| Crystal | Space group | Functional | Result |
|---|---|---|---|
| Na₂MgSn | #194 | r2SCAN+rVV10 | formation enthalpy -0.3 eV atom⁻¹ |
| Na2LiPS4 | I-42m | G0W0@r2SCAN | minimum direct G0W0 band gap (r2SCAN starting point) 4.32 eV; Eg,dir − Eg (G0W0 on r2SCAN) 0.00 eV |